DFT results

Task: estimate the r²SCAN result for orthorhombic ordered LaMg$_{0.25}$Zn$_{0.75}$ (Pmmm).
Answer: bulk modulus 44 GPa

Task: estimate the r2SCAN+rVV10 result for Cs2CdBr3Cl (Immm).
Answer: first-neighbor distance r(Cd–Cl) 2.65 Å, first-neighbor distance r(Cd–Br) 2.74 Å and first-neighbor distance r(Cs–Br) 3.58 Å

Task: estimate the r²SCAN result for CaAuZn3 (Cmcm).
Answer: occupation n_5d per Au atom 9.8, DOS-weighted average of E − E$_F$ over occupied Au 5d states -4.99 eV, occupation n_3d per Zn atom 10 and DOS-weighted average of E − E$_F$ over occupied Zn 3d states -7.54 eV

Q: What does r²SCAN give for cubic ordered Nb$_3$Ga$_{0.5}$Al$_{0.5}$ (Pm$\bar{3}$)?
A: The occupation n_3p per Al atom is 2.2 and the DOS-weighted average of E − E$_F$ over occupied Al 3p states is -2.56 eV.

Q: What does r2SCAN+rVV10 give for Cs3Nb2Br9 (P63/mmc)?
A: The CBM effective mass is 28.00 m_e.

Q: What does r²SCAN give for monoclinic UCr$_2$Li$_3$S$_6$ (C2/m)?
A: The formation enthalpy is -1.43 eV per atom.

Task: estimate the r²SCAN result for Y2PtGa10 (I4/mmm).
Answer: Re(ε) at 633 nm -2.1 and ε$_2$ at 633 nm 33

Q: What does r²SCAN give for MgIn4Sn (C2/c)?
A: The occupation n_5p per Sn atom is 2.8 and the DOS-weighted average of E − E$_F$ over occupied Sn 5p states is -2.98 eV.

Task: estimate the r2SCAN+rVV10 result for monoclinic TiCuTlTe$_3$ (P2$_1$/m).
Answer: hole effective mass along the b axis 0.23 m_e, m$_h$ at 7° to the (001) plane normal 1.1 m_e and m$_h$* (7° from a) 2.9 m_e

Task: estimate the r²SCAN result for tetragonal AuIr$_3$Y$_2$Si$_4$ (P$\bar{4}$m2).
Answer: CIE 1976 lightness 75, a* value 1, b* 14 and chroma C* 14

Task: estimate the r2SCAN shifted to the HSE06 gap result for Fr2NaRh3F12 (R-3m).
Answer: photon energy hν at the 1 per micron onset of direct absorption 3.36 eV, calculated blueshift of the absorption onset from the bandgap 0.03 eV, photon energy hν at the 10 per micron onset of direct absorption 4.03 eV, optical absorption coefficient for vertical transitions at a wavelength of 589 nm 0.00 per μm and photovoltaic efficiency limit of a 0.5 μm film from direct optical transitions 1.9 %

Q: What does r²SCAN give for tetragonal AmK$_3$F$_8$ (I4/mmm)?
A: The CBM effective mass is 26.00 m_e.

Q: What does r²SCAN give for monoclinic TaTi$_2$ScN$_4$ (P2/m)?
A: The atomic volume is 10.2 Å³ per atom.

Q: What does r²SCAN give for rhombohedral Ga$_2$InPdSc$_4$ (R$\bar{3}$m)?
A: The V$_{zz}$(Pd) is 3.56 ×10²¹ V/m², the η$_Q$(Pd) is 0.00, the Pd quadrupolar coupling constant C$_Q$ (absolute value) is 56.9 MHz, the highest nuclear quadrupole resonance frequency of palladium is 17.1 MHz, the V$_{zz}$(In) is -2.50 ×10²¹ V/m² and the η$_Q$(In) is 0.00.

Q: What does r2SCAN+rVV10 give for C5H8N2O3 (P21)?
A: The bulk modulus is 20 GPa.

Q: What does r2SCAN+rVV10 give for tetragonal PbCsBrCl$_2$ (P4/mbm)?
A: The m$_e$* in the ab plane is 1.2 m_e and the m$_e$* along c is 0.10 m_e.

Q: What does r²SCAN give for MgZn2P2 (P-3m1)?
A: The elastic modulus c$_{11}$ is 164 GPa, the elastic modulus c$_{12}$ is 54.5 GPa, the elastic modulus c$_{13}$ is 35.1 GPa, the elastic modulus c$_{33}$ is 146 GPa, the elastic modulus c$_{44}$ is 30.5 GPa and the elastic modulus c$_{14}$ is -8.1 GPa.

Task: estimate the r2SCAN with spin–orbit coupling result for RbYSe2 (P63/mmc).
Answer: electronic band gap at the r2SCAN+SOC level 2.23 eV

Task: estimate the r²SCAN result for Y2Pd3PtIn2 (P3m1) (remark: metallic, and in good metals electrons carry most of the heat).
Answer: Pugh's ratio B/G 3.22, speed of longitudinal sound waves 4.14 km/s, S-wave velocity V$_S$ 1.94 km/s, average sound velocity 2.18 km/s, Debye temperature 239 K and lower limit of lattice thermal conductivity 0.60 W m⁻¹ K⁻¹

Task: estimate the r²SCAN result for monoclinic La$_4$O$_2$Se$_3$ (C2/m).
Answer: hyperbolic bandwidth 0.27 eV and mean imaginary dielectric constant ε₂ due to interband transitions at wavelengths of 800 to 2500 nm 10

Q: What does r²SCAN give for BaZnInSn2 (I-4m2)?
A: The DOS at E$_F$ is 0.23 per eV per atom.

Task: estimate the r²SCAN result for CuSnO(AsO4) (C2/c).
Answer: N_3d(E$_F$) of Cu in states/(eV·Cu atom) 0.70, N_5s(E$_F$) of Sn in states/(eV·Sn atom) 0.004, N_5p(E$_F$) of Sn in states/(eV·Sn atom) 0.003, N_4s(E$_F$) of As in states/(eV·As atom) 0.002, N_4p(E$_F$) of As in states/(eV·As atom) 0.003 and N_2p(E$_F$) of O in states/(eV·O atom) 0.022

Task: estimate the r2SCAN+rVV10 result for monoclinic Sm$_2$Se$_5$O$_{13}$ (P2$_1$/c).
Answer: first-neighbor distance r(Se–O) 1.65 Å and first-neighbor distance r(Sm–O) 2.32 Å

Task: estimate the HSE06 result for Ag4AuF5 (Immm).
Answer: largest unsigned sphere-projected magnetic moment among silver sites 0.26 Bohr magnetons